r2SCAN predicts that MgAl10O16 in Cm (temperature: 300) has a r2SCAN phonon thermal conductivity κph in the direction of best heat conduction at 300 K of 25.54 W m⁻¹ K⁻¹, a directionally averaged lattice thermal conductivity κl at 300 K for a monoisotopic composition (Peierls–Boltzmann equation, r2SCAN) of 22.96 W m⁻¹ K⁻¹, a Γ_4ph/Γ_total of heat-carrying phonons at 300 K (r2SCAN, BTE) of 2.2 %, a phonon mean free path at 50% cumulative lattice thermal conductivity at 300 K (BTE, r2SCAN) of 118.7 nm, a BTE-calculated LTC along the a axis at 300 K using r2SCAN of 24.11 W m⁻¹ K⁻¹ and a κL along b at 300 K (r2SCAN, phonon BTE) of 24.52 W m⁻¹ K⁻¹.